First-principles data

| compound | space group | case | functional | remark | result |
|---|---|---|---|---|---|
| ScF3(100) at its fivefold site | - | reaction Sc* + F* + Zn(C2H5)2(g) → Sc(C2H5)* + ZnF(C2H5)(g) at a top Sc atom (originally bonded to 5 F), periodic surface cell, 1.62 nm² in area | rev-vdW-DF2//r²SCAN+rVV10 | not checked against measurements | ligand uptake energy (negative = exothermic) 1.68 eV |
| water-induced Si–H scission in SiHF2-H under aqueous conditions | - | model with 3 extra explicit waters, reacting associatively in pure water | LC-ωPBE-D3(BJ)/SMD//B3LYP-D4 | this method missed its lab check | ΔG‡ at 25 °C (maximum rise in G from the reactants or any prior minimum) 65.7 kJ/mol; per-bond log10 TST rate (rate in s⁻¹) in water alone at T = 25 °C 1.3 |
| clean ruthenium (0001) surface | - | reaction [C4H7O2]* + HfCl4 → Cl* + [C4H7O2]HfCl3* at a full inhibitor layer of butanoic acid (bound by nPrCOOH → C4H7O2* + ½ H2; 6.3 per nm²), 1.57 nm² of surface per supercell | r²SCAN+rVV10 | not checked against measurements; from a constrained structure, not a true saddle | TS energy relative to separated reactants 3.61 eV; barrier height measured from the adsorbed state 3.96 eV |
| low-density a-InGaZnO4 (ρ = 4.75 g/cm³) | - | In atom (bonded to 4 O and 1 H; to 5 O without the defect; 1.97 Å from the defect) at an O vacancy holding one H (charge +1; as H on metal; the missing O was bonded to 3 In; nearest metals In at 2.2 Å, In at 2.2 Å, In at 3.0 Å, Zn at 3.2 Å and In at 3.7 Å) | r2SCAN | not checked against measurements; a learned potential made the glass; without the cell's charged background, about 0.2 eV higher per unit of positive charge; with the core hole its sign may differ | initial-state indium 1s core-electron binding energy minus its mean value in the film without defects 0.26 eV; change in the atom's initial-state In 1s binding energy on introducing the defect 0.52 eV |
| gaseous COS | - | name: carbonyl sulfide | B2GP-PLYP-D3(BJ)//ωB97X-D3(BJ) | - | VIE 11.29 eV; adiabatic ionization energy 11.13 eV |
| breakup of the free negative ion YCl2Br⁻ into YCl2 and Br⁻ fragments | - | - | ωB97M-V//ωB97X-D3(BJ) | not checked against measurements | dissociation energy at 0 K 2.89 eV |
| non-crystalline In-Zn oxide of metal composition In:Zn = 5:1 | - | In atom (bonded to 5 O; 3.39 Å from the defect) at an O vacancy (charge +2; the missing O was bonded to 3 In and 1 Zn; nearest metals Zn at 2.5 Å, In at 2.6 Å, In at 2.7 Å, In at 2.7 Å and In at 3.0 Å) | HSE06 on r²SCAN geometries | such values missed their lab check, which had only other elements; a learned potential made the glass | ¹¹⁵In C_Q -265 MHz |
| parallel bilayer of WS2 on MoS2 midway between AbA BcB and AbA CaC stacking | - | ABC notation starting at the bottom, uppercase for anion sites, common lattice imposed by strain, perpendicular applied field D/ε0, negative downward, structure not re-relaxed under the field | LDA | not checked against measurements | total energy minus that of AbA BcB stacking in an applied vertical field of -2 V/nm 18.43 meV per unit cell; total energy minus that of AbA BcB stacking in an applied vertical field of -1 V/nm 18.10 meV per unit cell; total energy minus that of AbA BcB stacking in an applied vertical field of -0.4 V/nm 17.89 meV per unit cell; total energy minus that of AbA BcB stacking in an applied vertical field of 0 V/nm 17.75 meV per unit cell; total energy minus that of AbA BcB stacking in an applied vertical field of 0.4 V/nm 17.61 meV per unit cell; total energy minus that of AbA BcB stacking in an applied vertical field of 1 V/nm 17.39 meV per unit cell |
| gaseous Rh(iPr-amd) | - | name: (N,N'-diisopropylacetamidinato)rhodium | r²SCAN-D4//ωB97X-D3(BJ) | a ground state's spin is unsure | E_el(S = 1) − E_el(S = 0) 0.06 eV |
| gas-phase ligand exchange Ir(acac)(CO)2 + AlCl3 → IrCl(CO)2 + Al(acac)Cl2 | - | acac: acetylacetonate | transition-state theory with Eckart tunneling on PBE0-D3(BJ)//ωB97X-D3(BJ) | not checked against measurements; in ωB97M-V at 300 °C it's limited by collisions, so only an upper bound; overstated, as the saddle lies below the reactants | log₁₀ of the rate coefficient in cm³ molecule⁻¹ s⁻¹ at 100 °C in the high-pressure limit -9.6; log₁₀ of the rate coefficient in cm³ molecule⁻¹ s⁻¹ at 200 °C in the high-pressure limit -9.6; log₁₀ of the rate coefficient in cm³ molecule⁻¹ s⁻¹ at 300 °C in the high-pressure limit -9.6; log₁₀ of the rate coefficient in cm³ molecule⁻¹ s⁻¹ at 400 °C in the high-pressure limit -9.7 |
| bare wurtzite ZnO(10-10) | - | ligand transfer O* + MoF6 → O-MoF5* + F*, which hands F to a top Zn atom (originally bonded to 3 O), 1.34 nm² cell | transition-state theory on r²SCAN+rVV10 | not checked against measurements; a higher saddle may lie on the way; the saddle may be that of another motion | base-10 logarithm of the forward rate constant in s⁻¹ at 150 °C, with the adsorbed state as the initial state 8.9; base-10 logarithm of the forward rate constant in s⁻¹ at 250 °C, with the adsorbed state as the initial state 9.7; base-10 logarithm of the forward rate constant in s⁻¹ at 350 °C, with the adsorbed state as the initial state 10.3 |
| surface reaction Al(CH3)_ad → Al_ad + CH3_ad on Rh(211) | - | - | RPBE//rev-vdW-DF2 | - | activation energy from the adsorbed reactant 0.55 eV |
| AgTaO3 (perovskite) | - | single-domain R-3c phase at 0 K, strain fixed at the stress-free geometry, pseudocubic a ≤ b ≤ c | r²SCAN+rVV10 with PBEsol's Born charges and ε∞ | this method missed its lab check; the soft mode is very sensitive to the pseudopotentials | smallest principal value of the zero-frequency dielectric tensor 175; principal static dielectric constant ε_2 (ε_1 ≤ ε_2 ≤ ε_3) 180; largest principal static dielectric constant 307 |
| amorphous In-Ga-Zn oxide (In:Ga:Zn = 3:1:2) | - | H atom (neighbours Zn at 1.68 Å (which has 3 O), Zn at 1.79 Å (4 O); nearest O at 2.58 and 2.59 Å) at interstitial H (charge 0; as H on metal; nearest metals Zn at 1.7 Å, Zn at 1.8 Å, Zn at 3.0 Å, In at 3.6 Å and In at 3.7 Å) | LAK on r²SCAN geometries | a learned potential made the glass; the structure isn't a minimum in HSE06; this form is never the stable one in HSE06 | ¹H isotropic hyperfine parameter a 312 MHz; principal value of A(¹H) with the smallest magnitude 310 MHz; intermediate-magnitude principal value of the ¹H hyperfine tensor 312 MHz; ¹H A-tensor principal value (largest by absolute value) 315 MHz |
| interstitial H in amorphous In-Zn oxide (In:Zn = 1:3) | - | mean over sites | DD-PBE0 | a learned potential made the glass; not checked against measurements | lowest single-hop barrier, charge +1, proton hopping to another O 0.61 eV |
| gas-phase reaction SeH → Se + H | - | - | CCSD(T)//PBE0-D3(BJ) | - | BDE at 298 K 311.1 kJ/mol |
| ruthenocene on clean Cu(100) | - | adsorbed without dissociation, 0.99/nm² | rev-vdW-DF2 | the same calculation in r2SCAN+rVV10 missed its lab check | ΔE_ads (negative means binding) -0.64 eV |
| amorphous indium gallium zinc oxide with an atomic ratio of In:Ga:Zn = 1:4:1 | - | Ga atom (bonded to 4 O; 2.93 Å from the defect) at an O vacancy holding two H (charge 0; as two H on metals; the missing O was bonded to 1 In and 2 Ga; nearest metals Ga at 2.1 Å, Ga at 2.4 Å, In at 2.5 Å, Ga at 2.9 Å and Ga at 3.3 Å) | r2SCAN | such values missed their lab check; a learned potential made the glass | ⁷¹Ga quadrupolar coupling constant C_Q -11.3 MHz; EFG asymmetry parameter η 0.65 |
| CaPb3 | Pm-3m | geometry optimized at the r²SCAN level | PBEsol + Boltzmann transport with a constant mean free path | the same calculation in r2SCAN missed its lab check; the lattice has imaginary phonons at 295 K in one or more functionals | effective carrier density derived from the magnitude of the averaged Hall coefficient at 295 K 0.280 ×10²² cm⁻³; μ_H(295 K) per nm of mean free path 10.2 cm²/(V s) |
| monoclinic HfO2 (-111), hydroxylated to 2.3 terminal and 2.3 bridging OH per nm², with 0.8 HF adsorbed per nm² | - | periodic surface cell, 1.31 nm² in area | r²SCAN+rVV10 | - | q_H from Bader charge analysis, averaged over added H with 1 O in the first coordination shell 0.65 e; mean length of the H-O bonds formed by added H with O coordination number 1 1.019 Å |
| tungsten monocarbide | P-6m2 | free-standing 1.19 nm diameter [10-10] nanowire, W27C27 per period, 54 atoms in total | r2SCAN | magnetic here, unlike the bulk, perhaps spuriously | largest atomic moment, m_max 0.25 μ_B; lowest site magnetic moment (largest moment taken as positive) -0.02 μ_B; summed site magnetic moments Σm_i per 54-atom cell 1.10 μ_B |
| CoCp(CO)2 adsorbed on hydroxylated bixbyite Y2O3(111), with 3.1 bridging OH per nm² | - | coverage 0.52 per nm², intact | r²SCAN+rVV10 | a bond of the surface opens | adsorbate net charge from Bader analysis -0.32 e; vacuum-level change caused by the adsorbate 0.51 eV |
| adsorbate-free (111) surface of CoSi2 with Si/Co/Si as its top three atomic layers | - | Cl atom (in CH3Cl2Si; bonded to Si) of reacted SiMeCl3 (split into CH3Cl2Si (on Co and Si) and Cl (on Co and Si)), surface coverage 0.91 nm⁻² | r²SCAN ΔSCF on r²SCAN+rVV10 geometries | its lab check passed, but had no case like this; other products may be lower | Cl 2p3/2 core-level binding energy relative to E_F (calibrated against one experimental peak) 198.78 eV |
| gaseous CrS3 | - | name: chromium trisulfide | ωB97M-V//ωB97X-D3(BJ) | spin-contaminated | S 3p character of the vertically ionized orbital 64 %; Cr 3d character of the vertically ionized orbital 28 %; Cr 4s character of the vertically ionized orbital 5 %; √⟨r²⟩ of the orbital emptied upon vertical ionization 1.9 Å |